cubic SrMg3Ge2 (#224)
functional: OFR2
energy of mixing ΔE_mix (reference states: Mg2Ge and Sr2Ge, both in space group Fm-3m): 170.7 meV atom⁻¹